tetragonal VNi2Zn (P4/mmm), (110)-oriented surface, 7.2 Å slab
functional: r²SCAN+rVV10
electronic DOS in a window of about ±0.2 eV centered on the Fermi energy: 0.922 states/eV per atom

rhombohedral Ag3Cu2 (R-3m)
functional: r²SCAN+rVV10+SOC
electronic DOS in a window of about ±0.4 eV centered on the Fermi energy: 0.274 states/eV per atom

hexagonal HfZr2N3 (P-6m2), N(i)[0], 48 atoms/cell
functional: HSE06
electronic DOS in a window of about ±0.4 eV centered on the Fermi energy: 0.193 states/eV per atom

triclinic Cd4Hg3S6Se (P1)
functional: HSE06
theoretical widest band gap in the vicinity of the Fermi level: 1.116 eV
theoretical energy of the lowest unoccupied state relative to the highest occupied state: 1.116 eV

trigonal Ru5Co7 (P3m1)
functional: PBEsol
electronic DOS in a window of about ±0.4 eV centered on the Fermi energy: 1.117 states/eV per atom
spin polarization ratio near the Fermi energy: -15.59 %
largest local spin magnetic moment μ_spin: 1.681 Bohr magnetons

orthorhombic ordered Ge0.4Si0.6C (Imm2), two-dimensional (2D) nanosheet, 2L
functional: r²SCAN+rVV10
average nearest-neighbor distance: 1.871 Å
out-of-plane distance between the outermost atoms: 25.13 Å
average spacing between neighboring layers: 14.42 Å

TiGeO4 (P21/c), (001) surface, 9.8 Å film
functional: r2SCAN
surface energy per unit area: 1.3 J m-2

tetragonal TiAgAl2 (P4mm)
functional: r²SCAN+SOC
remark: doubtful: it includes the strain energy of another functional's geometry
formation energy: -0.1 eV per atom